DFT results

When the point defect Sb_S (site 1 of 2) in ordered ZnS0.5Te0.5 [R3m, No. 160] (substitution level 1/8) is calculated with HSE06 (remark: doubtful), the total spin magnetic moment of the cell is 0.000 μ_B and the max. atomic spin moment ms is 0.000 μ_B.
We ran SCAN on the point defect Ti_Al (next to 2 As and 2 P) in Al3PAs2 [Imm2, No. 44] (substitution level 1/15) and found that its total spin magnetic moment of the cell is 1 μ_B and its max. atomic spin moment ms is 0.861 μ_B.
We ran r2SCAN on a neutral K vacancy (site 1 of 2) in KTcCl3 [Cc] (40-atom cell) and found that its total spin magnetic moment of the cell is 1 μ_B and its max. atomic spin moment ms is 0.517 μ_B.
We ran PBEsol on Co substituting for Rh in CeRh2Si2 [I4/mmm] (1 in 10) and found that its total spin magnetic moment of the cell is 1.813 μ_B, its max. atomic spin moment ms is 0.329 μ_B, its electronic DOS in a window of about ±0.4 eV centered on the Fermi energy is 1.694 states/eV per atom and its near-EF spin polarization is 23.76 %.
When the point defect In_Mg (site 1 of 2) in Mg2PbMnO6 [R3, No. 146] (substitution level 1/8) is calculated with PBEsol (remark: doubtful), the total spin magnetic moment of the cell is 11.07 μ_B.
We ran r2SCAN on the point defect Mn_Li in α-Li2O (substitution level 1/32) (remark: doubtful) and found that its total spin magnetic moment of the cell is 4 μ_B.
We ran r2SCAN on As substituting for C in BaNCOI [Pnma] (1 in 8) and found that its total spin magnetic moment of the cell is 1 μ_B and its max. atomic spin moment ms is 0.357 μ_B.
When Co substituting for Cu in CaCuAs [P31m] (1 in 9) is calculated with mBEEF, the total spin magnetic moment of the cell is 2 μ_B and the max. atomic spin moment ms is 1.803 μ_B.
We ran r2SCAN on the point defect Al_Te in BaH2TeO2F4 [Pmn21, No. 31] (substitution level 1/4) and found that its total spin magnetic moment of the cell is 1 μ_B and its max. atomic spin moment ms is 0.173 μ_B.
When the point defect Se_I in Cu2HgBr3I [P1, No. 1] (substitution level 1/5) is calculated with PBEsol (remark: doubtful), the total spin magnetic moment of the cell is 0.309 μ_B and the max. atomic spin moment ms is 0.054 μ_B.
When the point defect Ru_Al in delafossite AgAlO2 [R-3m, No. 166] (substitution level 1/7) is calculated with r2SCAN, the total spin magnetic moment of the cell is 1 μ_B and the max. atomic spin moment ms is 0.849 μ_B.
When the point defect Al_Pb⁰ (site 2 of 2) in NaAlPb2O6 [R3, No. 146] (40 atoms/cell) is calculated with LDA, the total spin magnetic moment of the cell is 1 μ_B and the max. atomic spin moment ms is 0.206 μ_B.
When the point defect V_Sn⁰ in Cd3SnTe4 [I-42m, No. 121] (32 atoms/cell) is calculated with r2SCAN (remark: doubtful: the moment doesn't fit the electron count, so bands are partly filled on this k-mesh), the total spin magnetic moment of the cell is 0.501 μ_B and the max. atomic spin moment ms is 0.066 μ_B.
We ran HSE06+D3(BJ) on the point defect P_S (site 5 of 6) in SnNbVS6 [P3m1, No. 156] (doped with 16.7% phosphorus) and found that its total spin magnetic moment of the cell is 1.045 μ_B and its max. atomic spin moment ms is 1.192 μ_B.
We ran LDA on VIn7Se8 [Cm] (far pair) and found that its total spin magnetic moment of the cell is 4 μ_B and its max. atomic spin moment ms is 1.787 μ_B.
We ran r2SCAN on the point defect Hg_Al in ordered Sc0.5Al0.5N [Pmc21, No. 26] (substitution level 1/8) (remark: doubtful: the moment doesn't fit the electron count, so bands are partly filled on this k-mesh) and found that its total spin magnetic moment of the cell is 0.866 μ_B and its max. atomic spin moment ms is 0.170 μ_B.
When a neutral Al vacancy (site 1 of 4) in Al7P2As5 [I-4m2] (70-atom cell) is calculated with r2SCAN+D4, the total spin magnetic moment of the cell is 3 μ_B and the max. atomic spin moment ms is 0.323 μ_B.
When the point defect Cu_Al in rhombohedral perovskite BiAlO3 (substitution level 1/8) is calculated with PBEsol+U, the total spin magnetic moment of the cell is 2 μ_B and the max. atomic spin moment ms is 0.930 μ_B.
When the point defect Ru_Cu in chalcopyrite CuGaTe2 (substitution level 1/10) is calculated with PBEsol (remark: doubtful: the moment doesn't fit the electron count, so bands are partly filled on this k-mesh), the total spin magnetic moment of the cell is 2.185 μ_B and the max. atomic spin moment ms is 1.024 μ_B.
When NaAgMnTe2 [P3m1, No. 156] is calculated with PBEsol, the total spin magnetic moment of the cell is 30 μ_B and the max. atomic spin moment ms is 4.311 μ_B.
We ran r2SCAN+D3(BJ) on a neutral Zr interstitial in Zr2TiGeO8 [I-4] (24-atom cell) and found that its total spin magnetic moment of the cell is 0.000 μ_B and its max. atomic spin moment ms is 0.732 μ_B.
When the point defect Al_i⁰ in MgAl2Se4 [I-4, No. 82] (35 atoms/cell) is calculated with TASK, the total spin magnetic moment of the cell is 1 μ_B and the max. atomic spin moment ms is 0.203 μ_B.
When the point defect F_O in Sr2ZrMnO6 [Fm-3m, No. 225] (substitution level 1/24) is calculated with HLE16 (remark: not the ground state), the total spin magnetic moment of the cell is 13 μ_B and the max. atomic spin moment ms is 3.910 μ_B.
When vanadium replacing Mo (site 1 of 2) in LiAlMo2O8 [P-1, No. 2] (substitution level 1/8) is calculated with PBEsol, the total spin magnetic moment of the cell is 1 μ_B and the max. atomic spin moment ms is 0.378 μ_B.